Computed values

With PW6B95-D3(BJ)//ωB97X-D3(BJ), we obtain for the gas-phase protolysis Ru(dmpd)2 + CH3OH → Ru(CH3O)(dmpd) + Hdmpd (Hdmpd: 2,4-dimethyl-1,3-pentadiene, dmpd: 2,4-dimethylpentadienyl) (remark: the same calculation in ωB97M-V missed its lab check on transition metals' reaction enthalpies) a ΔHr(T = 298 K) of 134.1 kJ mol⁻¹.
Calculations on the scandium–vacancy complex (Sc_Hf–V_O) in HfZrO4 (HZO) (Pc, monoclinic) (polar orthorhombic polymorph, (001) planes occupied alternately by hafnium and zirconium, defect of net charge +1 at the oxygen position 2.04 to 2.13 Å from 2 Hf and 2.17 Å from 1 Zr) with r2SCAN meta-GGA yield a net atomic charge from Bader analysis for one O atom 2.0 Å from the center of the defect of -1.35 e, a net atomic charge from Bader analysis for one O atom 2.2 Å from the center of the defect of -1.36 e, a net atomic charge from Bader analysis for one O atom 2.3 Å from the center of the defect of -1.31 e, a net atomic charge from Bader analysis for one O atom 2.6 Å from the center of the defect of -1.33 e, a net atomic charge from Bader analysis for one O atom 2.7 Å from the center of the defect of -1.33 e and a net atomic charge from Bader analysis for one O atom 2.8 Å from the center of the defect of -1.34 e.
With RPBE//rev-vdW-DF2, we obtain for the reaction BH3* → BH2* + H* on Ru(0001) precovered with 6.9 Cl per nm² (1.02 nm² cell) (remark: the saddle has no imaginary mode on a rigid slab; any barrier to entering the layer is left out; the saddle is mainly another motion than the bond's breaking) a transition-state energy relative to the gas-phase reactant of -0.66 eV.
With r2SCAN on HSE06 geometries, we obtain for the yttrium–yttrium complex (Y_La–Y_La) in hexagonal lanthanum oxide (P-3m1, trigonal) (charge +1, spin 1/2, about Cs symmetry, nucleus: Y with 7 O at 2.22 to 2.89 Å, part of the defect, 2.56 Å from the atom with the most spin, mean of 2 alike) (remark: the isotropic part lacks core polarization) a ⁸⁹Y isotropic hyperfine coupling constant of 8.27 MHz and a ⁸⁹Y uniaxial hyperfine constant (A∥ − a_iso)/2 of 0.34 MHz.
With r2SCAN+rVV10, we obtain for diamond(100)-(2×1), with one H on each dimer atom, after adsorbing 7.9 O per nm² (1.01 nm² cell) a pre-modification mean Bader charge of surface C that becomes bonded to 1 added O of 0.01 e, a final-state mean Bader charge of surface carbon bonded to 1 added O of 0.51 e, an initial mean bond distance to back-bonded C neighbours, intact bonds, for surface C that takes up 1 added O of 1.566 Å and a mean d(C–C) of intact back bonds, post-modification, surface C with 1 added O of 1.570 Å.
Calculations on the band of the bend of OH bonded to Si (mixed with the motion of the slab's own bonds; the 3rd highest in wavenumber of 3 such; one mode per cell) at the reacting site after the step Ge-O-H* + HfCl4 → Ge-O-HfCl3* + HCl (earlier: GeCl4 binds at O-H and loses Cl as HCl, then H2O replaces the grafted group's Cl with OH, releasing HCl (three times)) on α-cristobalite SiO2(101) with 4.9 single silanols per nm² (1.6 nm² cell) with r2SCAN+rVV10 (remark: the product may have lower forms; less sure, as it couples to atoms that were held) yield a relative contribution of the named vibration to the band of 72 %.
Calculations on Ruddlesden-Popper Sr4Ti3O10 with 1 K for Sr and 1 Ta for Ti in 2 formula units (lowest arrangement found, stress-free, space group C2) with r2SCAN+rVV10 (remark: not checked against measurements) yield a mean bond distance around Ta of 1.976 Å, a minimum bond length around Ta of 1.939 Å, an effective coordination number of Ta of 6, a max. Ta displacement from ideal site of 0.03 Å and a max. O displacement from ideal site of 0.34 Å.
With RPBE//rev-vdW-DF2, we obtain for H2O2 on Cl/Rh(111) at an Cl precoverage of 6.0 atoms/nm² (simulation cell of 1.01 nm² in the surface plane) (remark: the same calculation in rev-vdW-DF2 missed its lab check on clean surfaces; an adsorbed state may be short-lived) an adsorption energy ΔE_ads (exothermic negative) of -0.01 eV and a change in adsorption energy relative to the clean surface (positive = weaker binding) of 0.06 eV.
Calculations on gaseous InBr3(CO) (name: tribromo(carbonyl)indium) with binary-encounter-Bethe (BEB) theory on G0W0 levels//ωB97X-D3(BJ) (remark: not checked against measurements) yield an E(σ_max) for electron-impact ionization of 68 eV.
Calculations on a substitutional nitrogen impurity at the oxygen site in monoclinic zirconia (P21/c, monoclinic) (3-fold Zr-coordinated O site, mean distance 2.09 Å, total magnetic moment 0 μB for q = +3 and 1 μB for q = +2, metastable configuration for q = +2) with r2SCAN meta-GGA (remark: one charge is never the lowest (negative U); the spin is unsure; a lower electronic state was found; one vibration describes it poorly; from an extrapolated curve; such values missed their lab check) yield a Huang–Rhys factor in charge state +2, starting from the geometry of charge state +3 of 100.
Calculations on Co_3 cluster on the bare buckled-dimer Ge(100) surface in its p(2×2) cell (lowest energy found, reactions with the surface allowed) with r2SCAN+rVV10 (remark: this method missed its lab check; may include a change of the surface itself; an atom lies within the surface; includes the cost of raising sunken adatoms to the surface; it reacts with the surface, and a lower structure may well be missing) yield a binding energy per atom relative to isolated adatoms (positive = bound) of -0.20 eV.
Calculations on the protolytic elimination of H2 from SiHCl3 + CH3CH2OH to form SiCl3OCH2CH3 in the gas phase with CCSD(T)//ωB97X-D3(BJ) yield a ΔHr(T = 298 K) of -108.3 kJ mol⁻¹.
Calculations on randomly placed W atoms on Cu sites in Cu (Fm-3m) (12.0 per 100 lattice sites) with GGA-PBEsol yield a g(EF), electronic density of states per atom at the Fermi level of 0.46 states/(eV atom).
Calculations on the fourth transition state for breaking the Si-O bond of SiF3-OSi(OH)3 by F⁻ in water, with SiF3-OSi(OH)3 as a cluster model of SiO2 (6 further explicit waters, etchant at 1 mol/L, associative path; at this point: H transfer) with ωB97M-V/SMD//B3LYP-D4 yield a Wiberg bond index of the Si–O bond to the leaving group of 0.43, an intrinsic atomic orbital partial charge on the central silicon atom of 1.96 e and a leaving-oxygen IAO charge of -0.92 e.
Calculations on a Si dangling bond (backed by one Ge, one O and one Si) near the interface of SiO2 on Si0.5Ge0.5(001) strained to Si (0.7 Å into the Si0.5Ge0.5 from interface 2, total charge -1, reaction: Si-H → H in one of that atom's back bonds) with HSE06 hybrid DFT (remark: one path at one site in one model; a carrier stays in the bands, so the reacting atoms have another charge; this method missed its lab check) yield a forward reaction barrier of 1.92 eV, an energy of the transition state relative to the final state of 0.07 eV and a ΔE_rxn of 1.85 eV.
With r2SCAN meta-GGA, we obtain for a Zn atom (neighbours O at 1.96, 1.98, 2.14 and 2.37 Å; H at 1.61 Å; nearest metal Ga at 2.65 Å; 1.61 Å from the defect) at an O vacancy holding one H (charge -1; as H on metal; the missing O was bonded to 2 In, 1 Ga and 1 Zn; nearest metals In at 1.8 Å, In at 2.2 Å, Ga at 2.4 Å, Zn at 2.8 Å and Zn at 3.4 Å) in a-InGaZnO (In:Ga:Zn = 2:1:3) (remark: such values missed their lab check; a learned potential made the glass; it may ionize in a larger cell; metals trap two of the electrons, and in HSE06 such forms are almost never as stable as charge +1; includes a lasting rearrangement of the glass) a ⁶⁷Zn quadrupole coupling constant (C_Q) of 34.1 MHz and a quadrupolar asymmetry parameter ηQ of 0.14.
Calculations on an In atom (bonded to 6 O; 3.49 Å from the defect) at an O vacancy holding one H (charge +1; as H on metal; the missing O was bonded to 1 In, 2 Ga and 1 Zn; nearest metals Ga at 1.9 Å, In at 2.4 Å, Zn at 2.5 Å, Ga at 2.6 Å and Ga at 3.5 Å) in a-InGaZnO (In:Ga:Zn = 3:2:1) with LAK on r2SCAN geometries (remark: such values missed their lab check, which had only other elements; a learned potential made the glass; the sign means little, as η is near 1) yield a ¹¹⁵In C_Q of -177 MHz.
With LAK on r2SCAN geometries, we obtain for a Zn atom (bonded to 4 O at 1.88 to 2.04 Å) in a-InGaZnO (In:Ga:Zn = 1:3:6) (sample 5, generated by quenching, no defect introduced) (remark: such values missed their lab check; a learned potential made the glass) a ⁶⁷Zn quadrupole coupling constant (C_Q) of -20.9 MHz.
With LAK with a full core hole on r2SCAN geometries, we obtain for an O atom (of a hydroxyl; neighbours Zn at 1.99 Å (which has 4 O), In at 2.15 Å (5 O), Zn at 2.32 Å (5 O); H at 0.987 Å; 0.99 Å from the defect) at interstitial H (charge +1; as a hydroxyl; nearest metals Zn at 2.3 Å, Zn at 2.4 Å, In at 2.7 Å, Zn at 2.9 Å and In at 2.9 Å) in indium zinc oxide (amorphous, 2 In per 1 Zn) (1 eV smearing, energy calibration from the experimental ZnO peak position) (remark: not checked against measurements; a learned potential made the glass) a X-ray absorption cross-section σ at O K-edge peak 1 of 2 of 1.16 Mb and an O K-edge absorption cross section at the 2nd of 2 peaks of 0.93 Mb.
With r2SCAN on HSE06 geometries, we obtain for the chlorine–silicon complex (Cl_C–Si_C) in 4H-silicon carbide (4H polytype, charge +2, spin 1/2, on the hexagonal site of C and the quasi-cubic site of C, about Cs symmetry, nucleus: Si with 4 C at 1.88 to 1.92 Å and 1 Si at 2.62 Å, 2.62 Å from the atom with the most spin) (remark: the isotropic part lacks core polarization) an isotropic hyperfine constant a(²⁹Si) of 2.98 MHz and an anisotropic ²⁹Si hyperfine constant b (A∥ = a + 2b) of -1.39 MHz.
With r2SCAN+rVV10, we obtain for the reaction Sb2(g) → Sb2* (adsorption of a growth species) on clean β2(2×4) reconstruction of GaAs(001) (2.55 nm² slab cell) (remark: not checked against measurements) an adsorbate binding energy Eb (negative if bound) of -1.93 eV.
With PBEsol ΔSCF on r2SCAN+rVV10 geometries, we obtain for a surface Ga atom (bonded to 4 O, and to O of the adsorbate; 2.2 Å below the adsorbate-free surface's top heavy atom) beside the adsorbed product of the step O-HfCl3* + H2O → O-HfCl2(OH)* + HCl (earlier: HfCl4 binds at O-H and loses Cl as HCl) on amorphous InGaZnO4 with 6.9 OH per nm² (coverage 0.86 per nm²) (remark: its lab check passed, but had no case like this; one small patch, and a learned potential made the glass; the surface is metastable, as it has a lower form; its calibration, in a metal, may not carry over; the product may have lower forms) a Ga 2p3/2 BE (vs. E_vac of the adsorbate-free surface, one-point calibration to experiment) of 1121.72 eV.
With rev-vdW-DF2 on r2SCAN+rVV10 geometries, we obtain for one Kr atom in amorphous Ta2O5 network (at one cell's bottleneck, in a ring of 6 Ta and 6 O atoms, centred 1.67 Å from the nearest atom of the undisturbed glass, closest contact Kr to O 2.55 Å) (remark: not checked against measurements; a learned potential made the glass; bonds of the glass change; the energy may include a settling of the glass) a bottleneck energy of the easiest permeation path through the glass, relative to the permeant in vacuum of 3.58 eV and a migration barrier from the lowest-energy site to the highest saddle point on the most favorable path through the glass of 2.91 eV.
With DFT-LDA, we obtain for P42/nmc tetragonal ZrO2:(Y,H), Y on 3.12% of cation sites, H on 1.56% of anion sites (zero external stress, random alloy modelled by one Zr31YO63H SQS) (remark: the same calculation in r2SCAN+rVV10 missed its lab check) a tr(ε^S)/3 (static, relative) of 39.4, a smallest principal component of the clamped static dielectric tensor of 20.5, a median principal value of the static relative permittivity tensor, constant strain of 48.4 and a highest principal static k value at fixed strain of 49.2.
Calculations on the gas-phase ligand exchange WH3(O)Cl + AlH3 → WH4(O) + AlH2Cl with ωB97X-D3(BJ) yield a d(W-Cl) for the reacting bond of reactant 1 of 2.27 Å, a first-reactant Mayer bond order for the W–Cl bond that undergoes reaction of 1.09, a Hirshfeld charge of W in the first reactant of 0.56 e, a length of the reacting Al–H bond in the second reactant of 1.59 Å, an Al–H Mayer bond order in the second reactant (reacting bond) of 0.95 and a Hirshfeld partial charge on the Al atom of the second reactant of 0.49 e.
With LAK on r2SCAN geometries, we obtain for an In atom (neighbours O at 2.10, 2.12, 2.16, 2.16, 2.18 and 2.59 Å; nearest metal Zn at 2.90 Å; 2.96 Å from the defect) at interstitial H (charge +1; as a hydroxyl; nearest metals Ga at 2.4 Å, Zn at 2.4 Å, Zn at 2.7 Å, In at 3.0 Å and In at 3.2 Å) in a-InGaZnO (In:Ga:Zn = 3:1:1) (remark: such values missed their lab check, which had only other elements; a learned potential made the glass) a ¹¹⁵In C_Q of 147 MHz and a quadrupolar asymmetry parameter ηQ of 0.43.
With rev-vdW-DF2, we obtain for the elementary step cyclo[CH(SiH)CHCHCHCH]_ads → cyclo[CH(Si)CHCHCHCH]_ads + H_ads at the Si-terminated Mo5Si3(110) surface a breaking Si-H bond distance at the TS of 2.08 Å, an abs(ν_imag) at the TS, rigid slab of 427 cm⁻¹, a net atomic Bader charges summed over the adsorbate in the transition state of -1.52 e and a ZPE difference between transition state and initial state of -0.09 eV.
Calculations on a Ga atom (bonded to 4 O; 3.82 Å from the defect) at interstitial H (charge -1; as H on metal; nearest metals Zn at 1.6 Å, Zn at 1.8 Å, In at 2.6 Å, Ga at 3.1 Å and Ga at 3.4 Å) in a-InGaZnO (In:Ga:Zn = 2:3:1) with r2SCAN meta-GGA (remark: not checked against measurements; a learned potential made the glass; usually not the lowest form at this charge; includes a lasting rearrangement of the glass; without the cell's charged background, about 0.2 eV higher per unit of positive charge; with the core hole its sign may differ) yield an initial-state Ga 1s binding energy relative to the average for gallium in the defect-free film of -0.46 eV and a Ga 1s BE shift (initial state only, same atom, defective minus pristine) of -0.02 eV.
With B3LYP-D4/C-PCM, we obtain for the aqueous oxidation of the Si-Si bond of SiH(NH2)2-SiH3 (a cluster model of silicon-rich nitride) by peracetic acid (stepwise oxidation mechanism, 3 additional explicit waters, etchant concentration 1 mol/L) (remark: this method missed its lab check) a free energy rise between the two structures that determine the ωB97M-V barrier (25 °C) of 31.3 kJ mol⁻¹.
Calculations on gaseous RhO2 (name: rhodium dioxide) with G0W0@ωB97X-D3(BJ)//ωB97X-D3(BJ) (remark: not checked against measurements) yield an EB of occupied level 7 (numbered from the HOMO, degenerate levels grouped) of 13.3 eV, an EB of occupied level 8 (numbered from the HOMO, degenerate levels grouped) of 15.5 eV, an EB of occupied level 9 (numbered from the HOMO, degenerate levels grouped) of 15.6 eV, an EB of occupied level 10 (numbered from the HOMO, degenerate levels grouped) of 15.8 eV, an EB of occupied level 11 (numbered from the HOMO, degenerate levels grouped) of 16.1 eV and an EB of occupied level 12 (numbered from the HOMO, degenerate levels grouped) of 16.8 eV.
With r2SCAN meta-GGA, we obtain for N on O's site next to N on O's site in rutile GeO2 (P42/mnm) (in its lowest form at each charge) (remark: its two charges lie on unlike sites or axes; not checked against measurements) an acceptor ionization energy (−1/0) of 1.27 eV, a shift per unit pressure of the (0/-1) defect level measured from the valence band edge, ET − EV of 4 meV/GPa and a d(EC − ET)/dp, 0/-1 level of 48 meV/GPa.
With DD-PBE0 on HSE06 geometries, we obtain for Si on B's site next to a vacancy of N in BN (F-43m) (charge +1, spin 1/2, about Cs symmetry, nucleus: B with 4 N at 1.54 to 1.57 Å, 2.54 Å from the atom with the most spin, mean of 2 alike) an isotropic component of the boron-11 hyperfine interaction of 5.42 MHz, an axial part b of the boron-11 hyperfine tensor (where A∥ = a + 2b) of 0.87 MHz, a CQ(¹¹B) of -0.27 MHz and a site spin magnetisation (Voronoi-cell integration) of 0.005 electrons.